Simulation summary

rhombohedral AlGa<sub>2</sub>BAs<sub>4</sub> [R3m], (11-20) surface plane, 3.9 Å film / LDA / calculated E<sub>gap</sub> 1.60 eV
tetragonal Fe<sub>3</sub>Ti<sub>2</sub>Zr [P4/mmm], (110) surface plane, 4.2 Å film / r²SCAN (remark: doubtful) / calculated E<sub>gap</sub> 0.00 eV
trigonal NiMn<sub>2</sub>O<sub>8</sub> [P-3], freestanding sheet, 2 layers / HISS / calculated E<sub>gap</sub> 2.35 eV
tetragonal ULiN<sub>2</sub> [I4<sub>1</sub>/amd] / HSE (remark: doubtful) / calculated E<sub>gap</sub> 1.86 eV